First-principles data

AlGa₃In₂P₆ [P4̄m2, no. 115], constrained to the In₂Ga₃AlAs₆ lattice by DFT-HSE06 => theoretical E_g 1.4 eV
HfO₈SrV₂ [C2/m, no. 12] by rSCAN => theoretical lowest direct band-gap energy E_dir 3.525 eV
CN₂Sn [P6₃/mmc, no. 194] by HLE17 => theoretical lowest direct band-gap energy E_dir 2.137 eV
MnTe₄Ti [P3̄m1, no. 164], 1.5 GPa by r2SCAN+rVV10 => total magnetic moment per atom 0.5 μB per atom